Simulation summary

fully H-covered Si(111) surface (one terminal H per first-layer Si), band of the rock of CH2 bonded to C and N (mixed with the rock of CH3 bonded to C; 3 modes per cell) at the reacting site after the step Si-H* + Hf(NEtMe)4 → Si-Hf(NEtMe)3* + HNEtMe, computational cell 1.2 nm² in area | DFT-PBEsol (remark: not checked against measurements; the product may have lower forms; rough, from few k-points) | infrared intensity (per cell, summed over both in-plane directions): 16 km/mol